## the gas-phase dissociation SiH(NMe2)⁻ → Si(NMe2) + H⁻
ωB97M-V//ωB97X-D3(BJ) results
remark: not checked against measurements; more diffuse functions might bind the anion more; the ion is at best metastable
fragmentation energy at 0 K: 2.48 eV